{"compound": "Cd3(AsO4)2", "space_group": "R-3m", "method": "r2SCAN meta-GGA", "bulk modulus [GPa]": 123}
{"compound": "TaAgRb₂S₄", "space_group": "No. 70", "method": "r²SCAN+rVV10", "energy above the lowest-energy combination of other phases [meV/atom]": -10}
{"compound": "Tl5Tm2Bi3Te10", "space_group": "C2/m", "method": "r²SCAN+rVV10", "bulk modulus [GPa]": 35}
{"compound": "Zn₃La₃Ge₂SbO₁₄", "space_group": "No. 150", "method": "HSE06 hybrid DFT", "calculated direct band gap [eV]": 4.91, "calculated band gap with SOC [eV]": 4.84, "crystallographic density Dx [g/cm^3]": 5.80, "energy above the lowest-energy combination of other phases [meV/atom]": 5}
{"compound": "KH₃PO₄F", "space_group": "No. 1", "method": "r²SCAN+rVV10", "calculated direct band gap [eV]": 6.32}
{"compound": "OsLiO₄", "space_group": "No. 13", "method": "r²SCAN+rVV10", "remark": "the magnetic order is undecided", "magnetization M [μB per atom]": 0.0}
{"compound": "potassium triselenide", "space_group": "No. 18", "method": "r2SCAN meta-GGA", "ε∞ (r2SCAN)": 4.78}
{"compound": "Hf2FeCoSb2", "space_group": "P-4m2", "method": "GGA-PBE", "largest site-resolved magnetic moment [μB]": 1.03, "saturation magnetisation μ_0M_s [T]": 0.10, "abs((N_↑ − N_↓)/(N_↑ + N_↓)) at EF [%]": 93, "lowest energy among non-FM spin configurations, referenced to FM [meV per magnetic atom]": 13}
{"compound": "CrSeF", "space_group": "No. 109", "method": "GGA-PBE", "crystallographic density Dx [g/cm^3]": 4.38, "energy above the lowest-energy combination of other phases [meV/atom]": 126, "cohesive energy Ec [eV atom⁻¹]": 3.98}
{"compound": "Zr₃MgTe₆", "space_group": "No. 148", "method": "HSE06 hybrid DFT", "calculated VBM–CBM gap [eV]": 0.0}
{"compound": "Sb3AsO6", "space_group": "R-3m", "method": "r²SCAN+D4", "E_f [eV atom⁻¹]": -1.4}
{"compound": "Sn₃Bi₂Br₆", "space_group": "No. 166", "method": "vdW-DF-cx", "crystallographic density Dx [g/cm^3]": 5.53, "energy above the lowest-energy combination of other phases [meV/atom]": 54}
{"compound": "Sn₃S₂I₂", "space_group": "No. 12", "method": "HSEsol", "calculated VBM–CBM gap [eV]": 1.0}
{"compound": "La₂Te", "space_group": "No. 139", "method": "GGA-PBE", "crystallographic density Dx [g/cm^3]": 6.64, "energy above the lowest-energy combination of other phases [meV/atom]": 230, "cohesive energy Ec [eV atom⁻¹]": 4.46, "density of states at the Fermi level [per eV per atom]": 1.08}
{"compound": "CoGeO₄", "space_group": "No. 65", "method": "r2SCAN meta-GGA", "crystallographic density Dx [g/cm^3]": 6.01, "energy above the lowest-energy combination of other phases [meV/atom]": 50, "cohesive energy Ec [eV atom⁻¹]": 4.74, "density of states at the Fermi level [per eV per atom]": 0.08}
{"compound": "VReO6", "space_group": "Pc", "method": "r²SCAN+rVV10", "calculated VBM–CBM gap [eV]": 1.0}